harmonic transition-state theory on RPBE//rev-vdW-DF2 run on reaction Rh(acac)(cod)* → Rh(CH3C(O)CHC(CH2)O)(cod)* + H* on Rh(111) precovered with 23.5 B per nm², 1.57 nm² cell, acac: acetylacetonate, cod: 1,5-cyclooctadiene (remark: the layer has a lower arrangement that the search missed; the surface itself rearranges; the search may have missed a lower arrangement of the layer; may be too fast, as any rise to the separated fragments isn't counted) finished: log10 of the fraction of gas-phase collisions with the surface that lead to reaction at 300 °C = -17.6